## Al3Ru2 (space group I4/mmm), potassium diffusion by exchange with a vacancy, on Ru's site, paired with a vacancy of Ru
r²SCAN results
Bader charge of K (at the transition state): 0.46 e
magnetic moment of K (at the transition state): 0 μB
relaxation volume (at the transition state): 20.6 Å³
shortest K-Al distance (at the transition state): 2.63 Å
shortest K-Ru distance (at the transition state): 2.76 Å

## NiSi (space group Pnma), potassium diffusion by exchange with a vacancy, on Si's site, paired with a vacancy of Si, axes b < a < c
r²SCAN results
Bader charge of K (in the lowest state): 0.64 e
magnetic moment of K (in the lowest state): 0 μB
relaxation volume (in the lowest state): 12.3 Å³
shortest K-Ni distance (in the lowest state): 2.64 Å
shortest K-Si distance (in the lowest state): 2.81 Å

## K substituted at the Nb position in non-crystalline NbN, mean over sites
r²SCAN results
remark: a learned potential made the glass
Bader charge of K: 0.62 e
Bader volume of K: 13.1 Å³
magnetic moment of K: 0 μB
distance from K to its nearest atom: 2.38 Å

## K on Ru's site in amorphous Ru37Ta37N26, mean over sites
r²SCAN results
remark: a learned potential made the glass
Bader charge of K: 0.52 e
Bader volume of K: 13.0 Å³
magnetic moment of K: 0 μB
distance from K to its nearest atom: 2.54 Å